First-principles data

[r²SCAN0] AlLi2Se4Tl (#82), neutral V_Al, 40-atom cell (remark: doubtful): calculated maximum bandgap in the neighbourhood of the Fermi energy = 2.020 eV